| Crystal | Space group | System | Method | Remark | Result | experiment |
|---|---|---|---|---|---|---|
| tantalum cobalt boride (Ta2Co6B) | No. 225 | (111)-oriented surface, 4.2 Å thick | DFT-PBEsol | - | avg. NN distance r_NN 2.031 Å; slab thickness between the outermost nuclei 2.125 Å; minimum interatomic distance 1.916 Å | - |
| InAuNiSn | C2/m | (010) surface, 8.3 Å film | hybrid DFT (HSE06) | - | calculated E_g 0.00 eV | - |
| Bi3O4Br | No. 123 | Ge_Bi (8-fold site), site fraction 1/12 | evGW@r2SCAN | doubtful | calculated largest E_g near the Fermi energy 1.241 eV | - |
| In2Ga2Se5Te | Cm | sheet, 2 layers | PET-MAD-S 1.6+D3(BJ) (machine-learned potential) | - | energy of cleavage 0.27 J/m^2 | - |
| intermetallic MgTiCu4 | No. 123 | V_Cu^× (14-fold site), 24-atom cell, chemical potentials of the pure elements | BLYP | doubtful: it includes the strain energy of another functional's geometry | ΔE_f 0.95 eV | - |
| intermetallic BaGa3Al | - | (100) film, ≈11 Å thick, Al → Mg substitution at the outermost Al sites | DFT-PBEsol | - | work function 3.32 eV | - |
| antifluorite Mg2Ge | Fm-3m | (110) surface, 11.2 Å film | rSCAN | - | E_vac − E_CBM 3.71 eV | - |
| intermetallic SrPd4Bi2 | No. 136 | - | hybrid DFT (HSE06) | - | calculated E_g 0.00 eV | - |
| Bi2S3O12 | No. 15 | As_O (site 1 of 6), site fraction 1/24 | DFT (r2SCAN) | doubtful | calculated largest E_g near the Fermi energy 1.619 eV | - |
| In2Ga2S3Se3 | No. 146 | V_S^×, 40-atom supercell | hybrid DFT (HSE06) | - | calculated largest E_g near the Fermi energy 0.377 eV; calculated E_gap (HOMO-LUMO) 0.377 eV | - |
| TaW3S5Se3 | No. 1 | - | r2SCAN+D3(BJ) | - | a-axis length 3.258 Å; lattice constant b 5.644 Å; lattice constant c 12.96 Å | - |
| VNCl4 | No. 2 | C_N, site fraction 1/6 | LC-ωPBE | doubtful: differences from other cells or methods may come from unequal k-meshes, smearings or other settings | maximum site-projected spin moment 1.053 μB | - |
| YIrPtSi2 | P4/nmm | - | HSE12 | - | calculated E_g 0.00 eV | - |
| cesium sodium thallium fluoride (Cs2NaTlF6) | No. 225 | O_F, x_O = 4.17% | DFT (LDA) | - | M_tot per cell 1 μB; maximum site-projected spin moment 1.000 μB | - |
| FePS | No. 14 | Si_P, x_Si = 12.5% | GW (G₀W₀@r2SCAN) | - | calculated largest E_g near the Fermi energy 0.301 eV; calculated E_gap (HOMO-LUMO) 0.301 eV | undoped FePS (arsenopyrite type, P21/c): band gap = 0.25 eV (ceramic, thermal gap, from resistivity above 500 K, resistivity vs temperature) |
| LaIr2Al3 | P6/mmm | Sr substituting for La, 1 in 6 | hybrid DFT (HSE06) | - | mean density of states in a window of roughly ±0.4 eV centred on E_F 0.360 states/eV per atom | - |